When CsCu5S3 (space group Pmma) is calculated with r²SCAN, the nearest neighbours (Cu–S) is 2.19 Å and the nearest neighbours (Cs–S) is 3.59 Å.

When ErIr3B2 (space group P6/mmm) is calculated with r²SCAN, the nearest neighbours (Ir–B) is 2.21 Å and the nearest neighbours (Er–Er) is 3.12 Å.

We ran r²SCAN on Au4Al (space group P213) and found that its nearest neighbours (Au–Al) is 2.60 Å.

When Cs2Li2PaS4 (space group C2/m) is calculated with r2SCAN+rVV10, the nearest neighbours (Li–S) is 2.42 Å, the nearest neighbours (Pa–S) is 2.73 Å and the nearest neighbours (Cs–S) is 3.53 Å.

We ran r²SCAN on LaTi2Ga4 (space group I4/mmm) and found that its nearest neighbours (Ga–Ga) is 2.61 Å, its nearest neighbours (Ti–Ti) is 2.81 Å and its nearest neighbours (La–Ga) is 2.99 Å.

We ran r2SCAN+rVV10 on Au4GaBi5 (space group C2/m) and found that its nearest neighbours (Au–Ga) is 2.61 Å and its nearest neighbours (Au–Bi) is 2.87 Å.

We ran r2SCAN+rVV10 on C9H16ClCuNO8 (space group P-1) and found that its nearest neighbours (H–O) is 0.97 Å, its nearest neighbours (H–C) is 1.08 Å, its nearest neighbours (C–O) is 1.24 Å, its nearest neighbours (N–C) is 1.35 Å, its nearest neighbours (Cu–O) is 1.94 Å and its nearest neighbours (H–Cl) is 2.05 Å.

We ran r²SCAN on HfZrInC (space group R3m) and found that its nearest neighbours (Hf–C) is 2.25 Å, its nearest neighbours (Zr–C) is 2.32 Å and its nearest neighbours (Hf–In) is 3.16 Å.

When Y8CoAl3 (space group P63mc) is calculated with r²SCAN, the nearest neighbours (Y–Co) is 2.72 Å and the nearest neighbours (Y–Al) is 3.01 Å.

When CuMgMn3O8 (space group Cm) is calculated with r2SCAN+U, the nearest neighbours (Mn–O) is 1.84 Å, the nearest neighbours (Mg–O) is 1.93 Å and the nearest neighbours (Cu–O) is 1.96 Å.

We ran r²SCAN on Ni4CuAl2 (space group P21/m) and found that its nearest neighbours (Ni–Al) is 2.46 Å, its nearest neighbours (Ni–Cu) is 2.47 Å and its nearest neighbours (Ni–Ni) is 2.48 Å.

When K5GaSn2 (space group P21/m) is calculated with r²SCAN, the nearest neighbours (Ga–Sn) is 2.54 Å and the nearest neighbours (K–Sn) is 3.47 Å.

When KAg2F6 (space group P4/mmm) is calculated with r²SCAN, the nearest neighbours (Ag–F) is 2.05 Å and the nearest neighbours (K–F) is 2.86 Å.

When Gd2Cl5 (space group P21/m) is calculated with r2SCAN+rVV10, the nearest neighbours (Gd–Cl) is 2.74 Å.

We ran r²SCAN on Y2PdPtIn4 (space group Amm2) and found that its nearest neighbours (Pd–In) is 2.74 Å, its nearest neighbours (Pt–In) is 2.76 Å, its nearest neighbours (Y–Pd) is 2.99 Å and its nearest neighbours (Y–Pt) is 3.01 Å.

We ran r2SCAN+rVV10 on Cs2RbSnSb2 (space group Ibam) and found that its nearest neighbours (Sn–Sb) is 3.01 Å, its nearest neighbours (Rb–Sb) is 3.61 Å and its nearest neighbours (Cs–Sb) is 3.82 Å.

When Fe3RhIr6 (space group P21/m) is calculated with r²SCAN, the nearest neighbours (Fe–Ir) is 2.60 Å, the nearest neighbours (Ir–Ir) is 2.67 Å and the nearest neighbours (Rh–Rh) is 2.68 Å.

We ran r²SCAN on Ti2PdC (space group R3m) and found that its nearest neighbours (Ti–C) is 2.10 Å and its nearest neighbours (Ti–Pd) is 2.76 Å.

When Fe3O2F2 (space group Pmma) is calculated with r2SCAN+U, the nearest neighbours (Fe–O) is 1.93 Å and the nearest neighbours (Fe–F) is 2.08 Å.

We ran r2SCAN+rVV10 on KTbSiS4 (space group P21) and found that its nearest neighbours (Si–S) is 2.09 Å, its nearest neighbours (Tb–S) is 2.78 Å and its nearest neighbours (K–S) is 3.17 Å.

When SrLuCuSe2S (space group Cmcm) is calculated with r²SCAN, the nearest neighbours (Cu–S) is 2.37 Å, the nearest neighbours (Cu–Se) is 2.44 Å, the nearest neighbours (Lu–S) is 2.70 Å and the nearest neighbours (Sr–S) is 3.02 Å.

When Ti3NbMn2 (space group P4/mmm) is calculated with r²SCAN, the nearest neighbours (Ti–Mn) is 2.55 Å and the nearest neighbours (Ti–Nb) is 2.91 Å.

When Cr(N2H5)2(SO4)2 (space group P-1) is calculated with r2SCAN+rVV10, the nearest neighbours (N–H) is 1.02 Å, the nearest neighbours (S–O) is 1.47 Å and the nearest neighbours (Cr–O) is 2.03 Å.

We ran r²SCAN on Ta7In (space group Cmmm) and found that its nearest neighbours (Ta–Ta) is 2.82 Å and its nearest neighbours (Ta–In) is 2.99 Å.